At the ωB97M-V//r2SCAN+rVV10 level, the reaction [C2H3O2]* + Ru(EtCp)2 → EtCp* + [C2H3O2]Ru(EtCp) (Ru(EtCp)2 = bis(ethylcyclopentadienyl)ruthenium) at a full inhibitor layer of acetic acid (bound by AcOH + OH* → C2H3O2* + H2O; 0.7 per nm²) on methylated amorphous SiO2 with 2.8 Si-CH3/nm² and 1.4 OH/nm² (model of SiOCH) (1.45 nm² supercell) (remark: not checked against measurements; one patch of a glass that a learned potential made; the slab may have a lower form) shows an energy of the separated products relative to the separated reactants of 2.83 eV.